r2SCAN+SOC run on CuTe₄Zr₂ in I4₁/amd, Zn-on-Cu substitution (ZnCu), 1-in-4 replacement finished: N(E) within ~0.4 eV of EF = 0.477 states/eV per atom
LDA run on Ga₂YZn in P4/mmm, neutral Y vacancy (VY), supercell size: 32 atoms finished: N(E) within ~0.4 eV of EF = 0.402 states/eV per atom
optPBE-vdW run on CNNb₂ in Cmc2₁ finished: N(E) within ~0.4 eV of EF = 0.535 states/eV per atom
PBEsol run on Ni2Cu3Al2In3 in Cm finished: N(E) within ~0.4 eV of EF = 0.319 states/eV per atom, mixing energy relative to Ni₂Cu₃Al₅ and Ni₂Cu₃In₅ in the Cm structure = 27.10 meV/atom
r2SCAN run on MoNbSe₈Ta₂ in P-6m2, Bi-on-Ta substitution (BiTa), doped with 16.7% bismuth finished: N(E) within ~0.4 eV of EF = 0.456 states/eV per atom
MS-B86bl run on AgY₄ in I4/mmm finished: N(E) within ~0.4 eV of EF = 1.445 states/eV per atom
r2SCAN+SOC run on BW₂ in I4/mcm finished: N(E) within ~0.4 eV of EF = 0.488 states/eV per atom
HSE06 run on AlSr in Cmcm, neutral Al vacancy (VAl) (4-fold site), supercell size: 32 atoms finished: N(E) within ~0.4 eV of EF = 0.576 states/eV per atom
r2SCAN+SOC run on AsGa₃Pt₄Sr₂ in C222 finished: N(E) within ~0.4 eV of EF = 0.363 states/eV per atom
LDA run on Ca2IrPt3Al4 in C222 finished: N(E) within ~0.4 eV of EF = 0.422 states/eV per atom
r2SCAN-L run on SrPd2Ga in R-3m finished: N(E) within ~0.4 eV of EF = 0.407 states/eV per atom
SG4 run on Sr2MgIr4Ge3 in P-4m2, neutral H interstitial, 30-atom cell finished: N(E) within ~0.4 eV of EF = 0.366 states/eV per atom
MS0 run on Ge₄Ir in P3₁21, Sn-on-Ge substitution (SnGe) (site 2 of 3), 1-in-24 replacement finished: N(E) within ~0.4 eV of EF = 0.225 states/eV per atom
r2SCAN run on CoIr₂Ni in I4/mmm, Fe-on-Ni substitution (FeNi), 1-in-8 replacement finished: N(E) within ~0.4 eV of EF = 1.055 states/eV per atom, degree of spin polarisation around EF = 5.65 %, total magnetic moment per cell = 34.94 μB, highest spin magnetic moment among all atomic sites = 3.114 μB
PBEsol run on L12 Pt₃Zn finished: N(E) within ~0.4 eV of EF = 0.760 states/eV per atom, arithmetic mean of the Voigt and Reuss shear moduli = 84.97 GPa, VRH Young's modulus = 228.7 GPa, C11 = 319.4 GPa, C12 = 210.3 GPa, C44 = 114.4 GPa
r2SCAN run on C₇Hf₆Nb in R-3m, neutral Hf vacancy (VHf) (site 3 of 3), supercell size: 42 atoms finished: N(E) within ~0.4 eV of EF = 0.311 states/eV per atom